Formula	System	Method	Remark	G_rel of the product complex (25 °C, reference: infinitely separated reactants) [kJ/mol]
splitting of the Si–N linkage of Si(OSiH3)3-NHSiH3 (a molecular model of silicon oxynitride) by the HF2⁻ anion in aqueous media	explicit solvation by 3 further H2O, 1 mol dm⁻³ etchant, by an associative mechanism	PBE0-D3(BJ)/SMD//B3LYP-D4	this method missed its lab check	-7.7
cleavage of the Si–N bond of the silicon nitride cluster model Si(NH2)2(OH)-N(SiH3)2 by H3PO4 in aqueous solution	explicit solvation by 3 further H2O, 1 mol dm⁻³ etchant, by an associative mechanism	PBE0-D3(BJ)/SMD//B3LYP-D4	this method missed its lab check	-34.0
cleavage of the Si–N bond of the silicon nitride cluster model SiF3-N(SiH3)2 by H3PO4 in aqueous solution	explicit solvation by 3 further H2O, 1 mol dm⁻³ etchant, by an associative mechanism	PBE0-D3(BJ)/SMD//B3LYP-D4	this method missed its lab check	-11.4
Si-O bond cleavage in Si(OH)2F-OH by HF2⁻ in aqueous solution	explicit solvation by 3 further H2O, 1 mol dm⁻³ etchant, by an associative mechanism	DLPNO-CCSD(T)/CBS//B3LYP-D4 plus ωB97M-V/SMD solvation	this method missed its lab check	-19.1